Computed values

Task: estimate the PBEsol result for an atomic Cl adsorbate on the (0001)-oriented surface of Ru in P6_3/mmc, No. 194 (unreconstructed, with the A step (close-packed, with a square microfacet), on the vicinal (01-19) surface with terraces 10.5 Å wide on average, between A and B steps in turn, one Cl per 8.1 Å of step, with Cl at the step, in an fcc hollow, bonded to 1 Ru of the step's foot and 2 Ru of the terrace).
Answer: height above the unrelaxed step edge -0.26 Å, offset from the unrelaxed step edge towards the lower terrace 3.19 Å and shortest Cl-Ru distance 2.44 Å

Q: What does PBEsol give for an atomic Cl adsorbate on the (100)-oriented surface of Cu in Fm-3m, No. 225 (unreconstructed vicinal (9 -1 1) surface, steps along [011], terrace width 11.4 Å, one Cl per 7.6 Å of step length, Cl at a step site, bound to 2 step-edge Cu)?
A: The height above the unrelaxed step edge is 1.63 Å, the offset from the unrelaxed step edge towards the lower terrace is 0.70 Å and the shortest Cl-Cu distance is 2.21 Å.